C on Si's site near the interface of nitrided SiO2 on the polar faces of 4H-SiC, 1.9 Å into the amorphous SiO2 from interface 2, the C face, (000-1), of 4H-SiC against nitrided SiO2, at a site bonded to 4 O by HISS (remark: one site in one model; shallow levels aren't counted; includes a wider rearrangement of the stack; its rebonding leaves an atom further out short of a bond; involves a charge that breaks a bond of the interface's own) -> stable charge with the Fermi level at the VBM of 4H-SiC 2 e, stable charge with the Fermi level at the CBM of 4H-SiC -2 e
the reaction SiH2I2* → SiHI2* + H* on Si-terminated NiSi2(111) precovered with 15.6 Ni per nm², 1.15 nm² cell by RPBE//rev-vdW-DF2 (remark: an adsorbed state may be short-lived; it may split as it lands) -> activation barrier from the adsorbed reactant 0.08 eV
a-In-Zn-O (cation ratio In:Zn = 2:1), O atom (bonded to 1 In and 3 Zn; 3.26 Å from the defect) at interstitial H (charge -1; as a hydroxyl; nearest metals Zn at 2.3 Å, Zn at 2.4 Å, Zn at 2.7 Å, In at 2.7 Å and In at 3.0 Å) by r2SCAN (remark: not checked against measurements; a learned potential made the glass; it may ionize in a larger cell; metals trap two of the electrons, and in HSE06 such forms are almost never as stable as charge +1; without the cell's charged background, about 0.2 eV higher per unit of positive charge; with the core hole its sign may differ) -> initial-state O 1s binding-energy shift (relative to its element's mean in the defect-free film) 0.21 eV, initial-state O 1s binding-energy shift (relative to the same atom without the defect) 0.16 eV
Ti_1 on Pd(100) by transition-state theory on r2SCAN+rVV10 with PBEsol's prefactor (remark: this method missed its lab check on barriers; the adatom is metastable, as it's lower once it enters or rearranges the surface; the slab's magnetism may be an artefact) -> rate per path of hopping in the easiest direction (25 °C) 7.3e-11 s⁻¹, rate per path of hopping in the easiest direction (100 °C) 2.7e-06 s⁻¹, rate per path of hopping in the easiest direction (250 °C) 0.43 s⁻¹, rate per path of hopping in the easiest direction (400 °C) 330 s⁻¹
fully passivated Si(100)-2×1 with one OH on each dimer atom along one side of the row and one H on each along the other, band of the N-C stretch of CH3 bonded to N (mixed with the N-C stretch of CH2 bonded to C and N; C-C stretch of CH3 bonded to C; the higher in wavenumber of 2 such; one mode per cell) at the reacting site after the step O-H* + Hf(NEtMe)4 → O-Hf(NEtMe)3* + HNEtMe, 1.2 nm² cell by rev-vdW-DF2 (remark: the product may have lower forms) -> harmonic wavenumber 1115 cm-1
Zr [P63/mmc], in shear on (0001) along [1-100], other stresses relaxed by r2SCAN -> shear modulus (at small strain) 34 GPa
Ni_1 on Hf(0001) by PBEsol (remark: the same calculation in r2SCAN+rVV10 missed its lab check on metal adatoms) -> adsorption energy from the free atom (negative if bound) -5.666 eV
HfO2 [Pca21], Y on Hf's site next to a vacancy of O, charge 0, spin 1/2, on the O site with 3 Hf at a mean 2.10 Å, about C1 symmetry by HSE06 (remark: the electron may be partly the host's own) -> net spin on all the Hf atoms 0.44 electrons, net spin on all the O atoms 0.35 electrons, net spin on all the Y atoms 0.20 electrons
bond scission in adsorbed CH$_{2}$CHCHC yielding CHCHCHC* + H* on the Ni/Si termination of NiSi(010) (Miller indices for b < a < c) by harmonic transition-state theory on optB88-vdW//rev-vdW-DF2 (remark: the same calculation in rev-vdW-DF2 missed its lab check on barriers; the surface itself rearranges) -> log10 of the backward rate constant in s⁻¹ (300 °C, per site at unit coverages) 5.1
F_O in amorphous In-Ga-Zn-O (In:Ga:Zn = 2:1:3), at an O site originally bonded to Zn at 1.88 Å, Zn at 1.92 Å, In at 2.04 Å by HISS (remark: a learned potential made the glass; not checked against measurements; one site in one model; one of its charges may have a lower form; includes a lasting rearrangement of the glass) -> transition level below conduction band (+1/-1) -0.54 eV
the gas-phase dissociative electron attachment e⁻ + LaCl2(OSiMe3) → LaCl2⁻ + OSiMe3 by CCSD(T)//ωB97X-D3(BJ) (remark: not checked against measurements) -> thermochemical threshold energy at 0 K 4.42 eV
aqueous conversion of [Mo(C4H3O6)(OH)(H2O)2] (octahedral, triplet, ligand bound by 1 alcohol O and 2 carboxyl O, protonated at alcohol O) to [MoO(C4H4O6)(H2O)3] (octahedral, singlet, ligand bound by 1 alcohol O and 1 carboxyl O, protonated at alcohol O and carboxyl O), balanced by liquid water; ligand, in any protonation state: L-tartrate by ωB97M-V/SMD//B3LYP-D4 with 12 explicit outer waters and a learned potential's vibrations (remark: not checked against measurements; unsure by about 10 kJ/mol) -> standard Gibbs energy change at 25 °C 7.0 kJ/mol
OH on clean tetragonal SrTiO$_{3}$(001) with an outermost TiO$_{2}$ layer, coverage 0.83 per nm², intact by r2SCAN+rVV10 (remark: not checked against measurements; a self-trapped state could be lower; the gap nearly closes, so it's sensitive to the cell and method; the real surface's reconstruction is left out) -> adsorption energy (negative if bound) -2.05 eV
hexagonal La$_{2}$O$_{3}$ [#164], substitutional silicon on the lanthanum site adjacent to the oxygen vacancy (Si$_\text{La}$–V$_\text{O}$), charge +3, at a 4-fold site of O, 6-fold site of O and a 4-fold site of O, C1 symmetry, atom: the defect's Si, with 4 O as neighbours by r2SCAN -> single-atom (Einstein) wavenumber (stiffest axis, with all other atoms held) 637 cm-1, single-atom (Einstein) wavenumber (middle axis, with all other atoms held) 617 cm-1, single-atom (Einstein) wavenumber (softest axis, with all other atoms held) 573 cm-1
low-density non-crystalline InGaZnO$_{4}$ (mass density 5.53 g/cm³), O atom (bonded to 2 In and 1 Ga; 3.90 Å from the defect) at interstitial H (charge -1; as H on metal; nearest metals Ga at 1.5 Å, Ga at 2.7 Å, Ga at 2.8 Å, Ga at 3.2 Å and Zn at 3.3 Å) by HSE06 on r2SCAN geometries (remark: such values missed their lab check; a learned potential made the glass; usually not the lowest form at this charge; includes a lasting rearrangement of the glass) -> quadrupole coupling C_Q of ¹⁷O 5.63 MHz
(111) face of bare aluminum, ordered monolayer of the alcohol C8H18O (R-OH → RO* + ½ H2, R = octyl) by r2SCAN+rVV10 on rev-vdW-DF2 geometries (remark: not checked against measurements; a thicker slab binds a little more weakly; a small difference, which magnifies errors) -> reaction energy per added molecule (on going from 3.63 to 4.15 per nm², negative if favourable) -1.1 eV, reaction energy per added molecule (on going from 4.15 to 4.84 per nm², negative if favourable) -1.6 eV
hexagonal TaSi$_{2}$ [#180], rhodium at an interstitial site (Rh$_\text{i}$) by optB86b-vdW on r2SCAN geometries (remark: not checked against measurements) -> solution energy (against bulk Rh) 2.15 eV
clean InN(0001)-2×2 with In adatoms, reaction C3H8(g) → CH(CH3)2* + H* (dissociative adsorption; CH(CH3)2 goes to the In adatom and H to the In rest atom) at an adatom and the nearest rest atom (bare In and bare In), 1.30 nm² cell by HSE06-D3(BJ)//r2SCAN+rVV10 (remark: not checked against measurements) -> reaction energy (from the separated reactants to the product) -0.17 eV
gaseous BMe3(SMe2), name: (dimethyl sulfide)trimethylboron by B2GP-PLYP-D3(BJ)//ωB97X-D3(BJ) (remark: not checked against measurements; the ion is at best metastable) -> anion vertical detachment energy (the anion is in loosely held pieces) 3.03 eV
orthorhombic RhSi [#62], vacancy-assisted iridium migration, starting from Ir on Si's site and a vacancy of Si, whose lowest pair has Ir moved to Rh's site, axes b < a < c by PBEsol on r2SCAN geometries (remark: not checked against measurements; activation energies built on it missed their lab check) -> migration barrier (along [010]) 0.83 eV, upper bound on the migration barrier (in all three dimensions) 1.81 eV, top of the highest hop in which the guest moves (above the lowest guest-vacancy pair) 0.83 eV
deprotonation of [WO$_{2}$(C$_{2}$H$_{4}$O$_{2}$)$_{2}$(OH)$_{2}$] to [WO$_{2}$(C$_{2}$H$_{3}$O$_{2}$)$_{2}$(OH)(H$_{2}$O)]⁻ and H⁺ in aqueous solution, ligand, in any protonation state: acetate by r2SCAN-D4/SMD//B3LYP-D4 with no outer waters and a literature proton hydration energy (remark: the same calculation in ωB97M-V/SMD missed its lab check; the method's mean absolute error on like measurements is 4.0 log units) -> pKa at 25 °C 1.2
diamond (C), aluminum substitutional adjacent to a beryllium substitutional (Al$_\text{C}$–Be$_\text{C}$), charge +1, spin 1, about C3v symmetry, nucleus: Al with 1 Be at 1.94 Å and 6 C at 1.96 to 2.14 Å, part of the defect, 1.96 Å from the atom with the most spin by HSE06 (remark: the isotropic part lacks core polarization) -> isotropic ²⁷Al hyperfine coupling a -73.5 MHz, axial ²⁷Al hyperfine coupling b (A∥ = a + 2b) -5.21 MHz
zincite (ZnO), substitutional chromium on the zinc site (Cr$_\text{Zn}$), in its lowest form at each charge by DD-r2SCAN (remark: not checked against measurements) -> lowest principal value of the elastic dipole (positive if it expands the crystal) (charge +2, Fermi level at the valence band top) 3.6 eV, middle principal value of the elastic dipole (positive if it expands the crystal) (charge +2, Fermi level at the valence band top) 6.2 eV, highest principal value of the elastic dipole (positive if it expands the crystal) (charge +2, Fermi level at the valence band top) 6.2 eV
a-In-Ga-O (cation ratio In:Ga = 2:1), In atom (bonded to 4 O and 1 H; to 6 O without the defect; 2.01 Å from the defect) at an O vacancy with one H 4.4 Å away (charge +1; as H on metal; the missing O was bonded to 1 In and 2 Ga; the metals nearest to the vacant site are Ga at 2.1 Å, Ga at 2.5 Å, In at 2.7 Å, In at 3.1 Å and Ga at 3.2 Å) by r2SCAN (remark: such values missed their lab check, which had only other elements; a learned potential made the glass; the sign means little, as η is near 1) -> quadrupole coupling C_Q of ¹¹⁵In 268 MHz, field-gradient asymmetry η 0.90
amorphous 10:1:1 indium-gallium-zinc oxide, Ga atom (bonded to 4 O; to 5 O without the defect; 3.09 Å from the defect) at interstitial H (charge -1; as a hydroxyl; nearest metals In at 2.5 Å, In at 2.6 Å, In at 2.7 Å, In at 2.7 Å and In at 3.0 Å) by r2SCAN (remark: such values missed their lab check; a learned potential made the glass; it may ionize in a larger cell; metals trap two of the electrons, and in HSE06 such forms are almost never as stable as charge +1; includes a lasting rearrangement of the glass) -> quadrupole coupling C_Q of ⁷¹Ga 13.5 MHz, field-gradient asymmetry η 0.55
amorphous SiO2 with 4.1 OH per nm², reaction O-H* + O-SnBr3* → (O)2SnBr2* + HBr (later ligand exchange; following O-H* + SnBr4 → O-SnBr3* + HBr; the grafted Sn is bonded to one O of the surface), 1.45 nm² cell by RPBE//r2SCAN+rVV10 (remark: r2SCAN+rVV10 missed its lab check on barriers; one patch of a glass that a learned potential made) -> activation barrier 1.38 eV, reverse barrier (from the adsorbed products) 0.28 eV, overall barrier (largest rise from any state to a later one, desorption included) 1.38 eV
amorphous 1:1:4 indium-gallium-zinc oxide, O atom (bonded to 1 In, 1 Ga and 2 Zn; 3.49 Å from the defect) at interstitial H (charge +1; as a hydroxyl; nearest metals Zn at 2.4 Å, Zn at 2.4 Å, Zn at 2.4 Å, Zn at 2.6 Å and In at 2.7 Å) by r2SCAN (remark: such values missed their lab check; a learned potential made the glass; includes a lasting rearrangement of the glass) -> quadrupole coupling C_Q of ¹⁷O 1.19 MHz, field-gradient asymmetry η 0.78
Mg-Ta co-doped m-ZrO$_{2}$ (P21/c), 6.25 cat% Mg and 12.5 cat% Ta, stress-free, one quasi-random Zr26Ta4Mg2O64 cell by r2SCAN+rVV10 (remark: not checked against measurements) -> Hill bulk modulus 169 GPa, Hill shear modulus 91 GPa
vitreous GeS$_{2}$, reaction Ge-S + H2 → Ge-H + H-S of one molecule with one Ge-S bond, at one 2.25 Å bond picked for a low transition state, with the attacked Ge bonded to 4 S, and the leaving S to 2 Ge at an angle of 104° to the bond by PBE0-D3(BJ) on r2SCAN+rVV10 geometries (remark: a learned potential made the glass; the highest of 2 saddles; a higher saddle may lie on the way) -> calculated gap of the cell at Γ (at the transition state) 2.68 eV
HCHO* dissociation to HCO* + H* on N(CH$_{3}$)$_{2}$/Mo(110) with 4.5 N(CH$_{3}$)$_{2}$ species/nm², 1.12 nm² cell by harmonic transition-state theory on r2SCAN+rVV10//rev-vdW-DF2 (remark: the same calculation in rev-vdW-DF2 missed its lab check on clean surfaces' barriers; the layer rearranges into a higher form than its reference, and a lower one may exist; any barrier to entering the layer is left out) -> log10 of the reaction probability per collision from the gas (300 °C, if the layer doesn't block it) 0.0
cubic Co [#225], isolated [100] wire in vacuum, 1 nm in diameter,, 26 atoms per repeat by RPBE on rescaled PBEsol geometries (remark: this method missed its lab check on elements' work functions) -> work function 4.04 eV
amorphous 3:1:1 indium-gallium-zinc oxide, O atom (bonded to 2 In and 1 Ga at 1.93 to 2.19 Å), defect-free, quenched sample 7 by r2SCAN (remark: such values missed their lab check; a learned potential made the glass) -> quadrupole coupling C_Q of ¹⁷O 4.38 MHz, field-gradient asymmetry η 0.58